Computed values

We ran PBE+D3 on B3 MgTe (pressure: 3 GPa) and found that its enthalpy relative to the wurtzite structure is 0.120 meV/atom.